Zn$_4$MgS$_5$(100) (I$\bar{4}$), film 4.3 angstroms in thickness by r²SCAN+rVV10 → theoretical band gap 2.54 eV
ThCr2Si2-type Ni$_2$LaAs$_2$ by r2SCAN → theoretical band gap 0.00 eV
GaInPAs(11$\bar{2}$0) (R3m), film 6.2 angstroms in thickness by PBE → theoretical band gap 0.56 eV
Co$_3$Mn(111) (Pm$\bar{3}$m), film 3.9 angstroms in thickness by vdW-DF-C09 (remark: doubtful) → theoretical band gap 0.00 eV
ZrTiHf$_2$S$_8$ (P2/m) by HSE06 → theoretical band gap 1.10 eV
cesium tin(IV) iodide double perovskite(111), film 6.7 angstroms in thickness by PBE → theoretical band gap 0.65 eV
Pt$_3$TeSe$_3$S$_2$ (R3) by PBEsol → theoretical band gap 0.00 eV
Ge$_4$Te$_3$S, atomically thin sheet by PBE0@PBE → theoretical band gap 1.93 eV